Compound; System; Functional; Remark; Result
polar orthorhombic (Pca21) Hf0.25Zr0.75O2 with Si on 6.25% of the cation sites; stress-free, one quasi-random Zr23Hf7Si2O64 cell; DFT-LDA; "not checked against measurements; a more distorted form of the stress-free polar phase is lower"; "lattice constant a 5.226 Å; lattice constant b 4.979 Å; lattice constant c 4.997 Å"
gas-phase abstraction reaction between Mo(N(CH₃)₂)4 and CH₃ producing Mo(CH₃NCH₂)(N(CH₃)₂)3 plus CH₄; -; PW6B95-D3(BJ)//ωB97X-D3(BJ); the same calculation in ωB97M-V missed its lab check on activation energies; activation enthalpy at 298 K (from separated reactants, doublet path) -10.3 kJ/mol
Ge(110) surface with all other surface sites capped by H; reaction GeH3Cl(g) → GeH3* + Cl* (dissociative adsorption) at two bonded surface atoms (bare Ge and bare Ge), 1.36 nm² cell; rev-vdW-DF2//r²SCAN+rVV10; not checked against measurements; "adsorption energy before reaction (negative if bound) -0.38 eV; reaction energy (from the separated reactants to the product) -1.62 eV"
reaction Al(CH3CH(CH2)CH3)3* → Al(CH3CH(CH2)CH3)2* + CH3CH(CH2)CH3* on Al/Sc-terminated Al3Sc(111) precovered with 15.3 Al per nm²; 2.03 nm² cell; RPBE//rev-vdW-DF2; "the surface itself rearranges; an adsorbed state may be short-lived; the layer rearranges into a higher form than its reference, and a lower one may exist; no saddle, as the path falls straight to the products; the reactant is unbound in this method, so this means little"; energy of the proposed path's top above the adsorbed reactant 0.02 eV